{"compound": "Sn2UK3Se6", "space_group": "C2/m, monoclinic", "method": "HSE06", "calculated lowest direct bandgap [eV]": 1.32}